| formula | symmetry | system | theory | remark | result |
|---|---|---|---|---|---|
| W5Si3 | I4/mcm | O at a vacancy of W near W on Si's site, replacing one 8h Si atom | r²SCAN | - | displacement of the O atom from the nearest ideal W lattice site 1.29 Å |
| CH3 adlayer on the Ir(100) surface | - | 1.19 nm² cell | optB88-vdW//rev-vdW-DF2 | - | coverage-averaged adsorption energy at 0.8/nm², per adsorbate, negative when stable -2.33 eV; coverage-averaged adsorption energy at 3.4/nm², per adsorbate, negative when stable -2.36 eV; coverage-averaged adsorption energy at 5.0/nm², per adsorbate, negative when stable -2.37 eV; coverage-averaged adsorption energy at 6.7/nm², per adsorbate, negative when stable -2.38 eV; coverage-averaged adsorption energy at 8.4/nm², per adsorbate, negative when stable -2.24 eV; coverage-averaged adsorption energy at 10.1/nm², per adsorbate, negative when stable -2.07 eV |
| monoclinic Al7ScN8 | #8 | interstitial gold atom, an ordered alloy | r²SCAN | the spin is unsure; a lower state may be missing | number of unpaired electrons per defect of charge +3 0.0; number of unpaired electrons per defect of charge +1 0.0; number of unpaired electrons per defect of charge -1 0.0; number of unpaired electrons per defect of charge -2 1; m_loc(Au), q = -2, PAW-sphere projection 0.09 μB |
| α-quartz SiO2(10-10) with 7.6 vicinal silanols per nm², after replacing 7.6 OH per nm² by Cl | - | 1.31 nm² cell | r2SCAN+rVV10 | from a provisional projection | initial-state average ICOHP of the back bonds to O left unbroken, for surface Si that gains 1 added Cl neighbors -9.04 eV; mean ICOHP of the intact Si–O back bonds after modification, for surface Si bonded to 1 added Cl -8.82 eV |
| wet-etch step in which aqueous H2F3⁻ breaks the Si-O bond of the SiGe oxide model Si(OH)3-OGe(OH)3 | - | 3 further explicit waters, etchant at 1 mol/L, associative path | PBE0-D3(BJ)/SMD//B3LYP-D4 | this method missed its lab check; in ωB97M-V/SMD it lies below a neighboring minimum, so is no barrier from that side | Gibbs free energy change from the isolated reactants to the second transition state (hydrogen transfer) at 25 °C 17.1 kJ mol⁻¹; Gibbs energy of the third activated complex (breaking of the Si-O bond and transfer of H) minus that of the separated reactants at 25 °C 21.9 kJ mol⁻¹ |
| GaN | - | lithium–zinc defect pair (Li_Ga–Zn_Ga), in its lowest form at each charge | HSE06 | the pair may not be bound; not checked against measurements | minimum principal component of the elastic dipole tensor, charge state -2, Fermi level at the valence band maximum (positive for expansion) 3.1 eV; elastic dipole P_mid (intermediate eigenvalue, positive for outward expansion of the crystal), charge -2, EF = VBM 5.0 eV; largest eigenvalue of the defect force-dipole tensor at charge -2, with the Fermi level at the valence band edge (positive when the defect expands the lattice) 8.0 eV |
| indium zinc oxide (amorphous, 1 In per 1 Zn) | - | In atom (bonded to 5 O; to 6 O without the defect; 3.79 Å from the defect) at an O vacancy (charge +2; the missing O was bonded to 1 In and 2 Zn; nearest metals Zn at 2.1 Å, Zn at 2.1 Å, In at 2.5 Å, In at 3.4 Å and Zn at 3.5 Å) | LAK on r2SCAN geometries | such values missed their lab check, which had only other elements; a learned potential made the glass | QCC C_Q for In-115 177 MHz |
| Bi segregated at the Σ9 (221)[1-10] symmetric tilt grain boundary in bcc Mo | - | substituting for Mo 1.8 Å from the boundary plane, one solute atom per 0.89 nm² | r²SCAN | this method missed its lab check | E_seg relative to a substitutional site in bulk Mo (negative if bound) -1.05 eV |
| reaction Co(EtCp)2* → Co(EtCp)* + (EtCp)* on Si-terminated CoSi2(111) precovered with 8.1 H per nm² | - | 1.49 nm² cell | rev-vdW-DF2 | this method missed its lab check on clean surfaces' barriers; the layer has a lower arrangement that the search missed; the saddle is mainly another motion than the bond's breaking | forward barrier Ea,fwd, referenced to the adsorbed reactant 1.57 eV |
| 4H-SiC | - | sulfur at the carbon position, 4H polytype, charge +1, spin 1/2, on the hexagonal site of C, about Cs symmetry | PBEsol on HSE06 geometries | - | summed spin population Σρ(C) 0.29 electrons; summed spin population Σρ(S) 0.02 electrons; summed spin population Σρ(Si) 0.69 electrons |
| monoclinic HfO2 | P21/c | Lu on Hf's site next to a vacancy of O, charge -1, on the O site with 4 Hf at 2.14 to 2.25 Å | r²SCAN | the vacancy's electrons may be shared out unevenly | net atomic charge from Bader analysis for one O atom 2.9 Å from the center of the defect -1.37 e; net atomic charge from Bader analysis for one Hf atom 3.0 Å from the center of the defect 2.44 e; net atomic charge from Bader analysis for one O atom 3.1 Å from the center of the defect -1.31 e; O Bader charge (mean of 2 atoms, 3.2 Å from defect centre) -1.30 e; partial charge q from Bader analysis of one O atom 3.3 Å away from the defect center, the lower in signed value of 2 types there -1.38 e; O Bader charge averaged over 2 atoms of the type with the higher signed value among 2 types 3.3 Å from the defect center -1.31 e |
| indium zinc oxide (amorphous, 1 In per 2 Zn) | - | In atom (bonded to 5 O; 3.18 Å from the defect) at an O vacancy holding two H (charge +2; as one H on metal and a hydroxyl; the missing O was bonded to 2 In and 1 Zn; nearest metals Zn at 1.9 Å, In at 2.0 Å, In at 2.0 Å, In at 3.2 Å and Zn at 3.9 Å) | LAK on r2SCAN geometries | such values missed their lab check, which had only other elements; a learned potential made the glass | QCC C_Q for In-115 -183 MHz |
| tetragonal HfSiO4 | #141 | nitrogen–titanium defect pair (N_O–Ti_Hf), charge +1, atom: O with 1 N at 1.51 Å, 1 Si at 1.73 Å and 1 Ti at 2.05 Å, 1.5 Å from the defect | HSE06 ΔSCF on r2SCAN geometries | such values missed their lab check | O 1s core-electron binding energy shift (ΔCEBE) relative to the pristine lattice 2.62 eV |
| c-BN | - | carbon at the nitrogen position, net spin 0 μB at charge +1 and 1 μB at charge 0 | HSE06 | - | donor level (+/0) above Ev 0.31 eV; donor level (+/0) below Ec 5.48 eV |
| bare Ge(100), with buckled dimers (p(2×2)) | - | Cl atom (in Cl3Ti; bonded to Ti, and to Ge of the surface) of the adsorbed product of the step TiCl4 → TiCl3* + Cl*, coverage 0.78 per nm² | PBEsol ΔSCF on r2SCAN+rVV10 geometries | its lab check passed, but had no case like this; the product may have lower forms | Cl 2p3/2 core ionization energy (relative to the vacuum level of the surface with no adsorbate, calibrated using one experimental peak) 203.98 eV |
| the aqueous cleavage of the Si-Ge bond of Si(OH)2F-GeH3 (a cluster model of SiGe) by OH⁻ | - | 3 further explicit waters, etchant at 1 mol/L, associative path | r2SCAN-D4/SMD//B3LYP-D4 | this method missed its lab check; ωB97M-V's barriers for Ge and SiGe are far above those from measured etch rates | Gibbs free energy of activation ΔG‡ at 25 °C for the greatest climb from the reactants or any previously reached minimum 49.8 kJ mol⁻¹; log10 of the pseudo-first-order Eyring rate constant per bond in s⁻¹ at 25 °C and 1 mol/L etchant 4.1 |
| diamond(111) with 1 ML of H (one on each surface C atom) | - | band of the rock of CH3 bonded to N (the 2nd highest in wavenumber of 4 such; 3 modes per cell) at the reacting site after the step C-H* + Hf(NMe2)4 → C-Hf(NMe2)3* + HNMe2, 0.9 nm² cell | PBEsol | not checked against measurements; the product may have lower forms | out-of-plane IR intensity per cell 4.4 km/mol |
| cubic Al2Pt | #225 | fluorite-type structure, under a constant hydrostatic tension of 2 GPa, in tension along [111], other stresses relaxed, stress and strain counted from the hydrostatic state | r²SCAN | - | H(ε = 15%) − H(ε = 0) in tension 121.2 meV atom⁻¹ |
| aqueous Ti-O scission with OH⁻ as the etching species (Ti(OH)3-OTi(OH)3 cluster for TiO2) | - | 1 further explicit water, etchant at 1 mol/L, hydrolysis | PBE0-D3(BJ)/SMD//B3LYP-D4 | this method missed its lab check; includes the metal's uptake of water; the metal may hold too few waters; with so few waters the separated reactants lie too high, so the etchant seems too reactive; forms with a further bridge, which can be much lower, were left out | ΔG of the reactant complex vs. separated reactants (25 °C) -66.5 kJ mol⁻¹; activation free energy ΔG‡ for breaking the Ti-O bond at 25 °C (referenced to infinitely separated reactants) -33.3 kJ mol⁻¹; free energy of the product complex with respect to the isolated reactants at 25 °C -45.8 kJ mol⁻¹ |
| a-InGaZnO (In:Ga:Zn = 1:1:4) with one O atom replaced by F | - | at an O site originally bonded to Ga at 1.85 Å, Ga at 1.85 Å, Zn at 1.92 Å | HSE06 | a learned potential made the glass; not checked against measurements; one site in one model | Fermi level, counted upwards from the conduction band minimum, at which the ion takes two electrons and parts into a neutral O vacancy and a distant ion (charge +1) 0.67 eV |
| gaseous GaMe2(OMe) | - | name: methoxodimethylgallium | binary-encounter-Bethe (BEB) theory on G0W0 levels//ωB97X-D3(BJ) | not checked against measurements | electron-impact TICS at 10 eV 0.00191 Å²; electron-impact TICS at 12 eV 0.517 Å²; electron-impact TICS at 15 eV 1.75 Å²; electron-impact TICS at 20 eV 5.00 Å²; electron-impact TICS at 30 eV 9.58 Å²; electron-impact TICS at 50 eV 13.5 Å² |
| orthorhombic MoN | #62 | lithium at the molybdenum position, rich limits set by the pure elements or spontaneous vacancies, ignoring other compounds | PBEsol on r2SCAN geometries | not checked against measurements; the perfect host can distort, which makes this less sure | solution energy of Li under Mo-rich conditions, relative to bulk Li -0.74 eV; solution energy of Li under N-rich conditions, relative to bulk Li -1.81 eV |
| GaSb | - | beryllium–vacancy defect pair (Be_Ga–V_Sb), charge 0, Cs symmetry, local vibrational mode: the 3rd highest of 3 | r²SCAN | - | mode kinetic energy fraction on the defect Be 0.89; fraction of the mode's kinetic energy on a Sb atom 2.42 Å from the defect's Be atom (larger fraction of 2 such atoms) 0.02; lower of the kinetic energy distribution (KED) fractions for the 2 antimony atoms 2.42 Å from the defect's beryllium 0.02; angular deviation from ⟨111⟩ of the motion of the beryllium atom in the defect 0 degrees |
| amorphous InGaZnO_x (In/Ga/Zn molar ratio 5/1/3) | - | O atom (bonded to 2 In and 1 Ga; 2.98 Å from the defect) at an O vacancy holding one H (charge +1; as H on metal; the missing O was bonded to 3 In and 1 Zn; nearest metals Zn at 1.9 Å, In at 2.1 Å, In at 2.2 Å, In at 2.8 Å and Zn at 3.0 Å) | r²SCAN | such values missed their lab check; a learned potential made the glass | nuclear quadrupole coupling constant C_Q of ¹⁷O 6.05 MHz; quadrupole asymmetry parameter η 0.49 |
| bare Au(111) | - | gain peak (mostly the symmetric C-H stretch of CH3 bonded to Si) in the infrared difference spectrum (after less before, reacting groups only, field normal to the surface, 20 cm-1 line width) of the step SiMe3(NMe2) → SiMe3* + NMe2*, 1.2 nm² cell | r2SCAN+rVV10 | such values missed their lab check in r2SCAN+rVV10; the real surface's full reconstruction is left out; the product may have lower forms | harm. freq. 2999 cm⁻¹ |
| bare tetragonal SrTiO3(001), SrO-ended | - | ordered monolayer of the phosphonic acid C18H39O3P (R-PO(OH)2 → RPO3H* + H*, R = octadecyl, H* on a surface anion), 2.2 molecules per nm², 2 per cell | BEEF-vdW on rev-vdW-DF2 geometries | this kind of calculation missed its lab check; such changes were mostly too negative; protons moved, so the layer isn't quite the equation's product; includes a rearrangement of the surface | work function shift ΔΦ on coating (vacuum-level step, excluding band bending) 2.05 eV |
| TaSi2 | P6222 | C40 structure, in shear on (0001) along [01-10], other stresses relaxed | RPBE | not checked against measurements | γ_eng at τ_peak 18.5 % |
| amorphous In-Ga oxide (In:Ga = 1:5) | - | O atom (bonded to 1 In and 2 Ga at 1.84 to 2.19 Å), defect-free, quenched sample 4 | LAK on r2SCAN geometries | such values missed their lab check; a learned potential made the glass | nuclear quadrupole coupling constant C_Q of ¹⁷O 6.09 MHz |
| association complex formed by RhHCl2 and AlH3 in the gas phase before they exchange ligands to yield RhH2Cl and AlH2Cl | - | triplet | ωB97X-D3(BJ) | - | distance between the Rh and Cl atoms whose bond is broken in the reaction 2.22 Å; MBO(Rh–Cl) for the bond broken during the reaction 1.06; distance between the Al and H atoms whose bond is broken in the reaction 1.74 Å; MBO(Al–H) for the bond broken during the reaction 0.50; r(Rh–H) for the bond made in the reaction 1.81 Å; Rh-H MBO (bond formed on reaction) 0.46 |
| orthorhombic Si2N2O | #36 | nitrogen-site vacancy, charge +3, atom: O with 3 Si at 1.76 to 1.93 Å, 4.6 Å from the defect | PBEsol ΔSCF on r2SCAN geometries | such values missed their lab check; metastable, as the same atoms form a lower defect; a lower, rearranged state exists | O 1s core-electron binding energy shift (ΔCEBE) relative to the pristine lattice 2.67 eV |
| cubic TiN | #225 | suspended 0.63 nm diameter [111]-oriented nanowire, 24 atoms per repeat, as Ti12N12 | r²SCAN | magnetic here, unlike the bulk, perhaps spuriously; another spin state competes | N(EF) 0.249 states/(eV atom) |
| amorphous InGaZnO_x (In/Ga/Zn molar ratio 1/1/2) | - | O atom (bonded to 1 In and 2 Ga at 1.84 to 2.11 Å), defect-free, quenched sample 7 | r2SCAN with semicore states | such values missed their lab check; a learned potential made the glass | nuclear quadrupole coupling constant C_Q of ¹⁷O 5.92 MHz |